DFT results

Ga3NAs2 (100) surface (space group Imm2, orthorhombic), slab thickness = 7.6 Å by DFT-r2SCAN (remark: doubtful: it includes the strain energy of another functional's geometry) → γ_surf 0.6 J m⁻²
BaCP2 (space group R-3m), (10-10) surface, 9.0 Å film by DFT-PBE (remark: doubtful: it includes the strain energy of another functional's geometry) → γ_surf 0.1 J m⁻²
IrCoSi2 (space group P21), (001) surface, 13.7 Å film by PET-OMat-S (machine-learned potential) → γ_surf 1.4 J m⁻²
hydrophilite (calcium dichloride), (001) slab, slab thickness = 6.2 Å by DFT-PBEsol → γ_surf 0.5 J m⁻²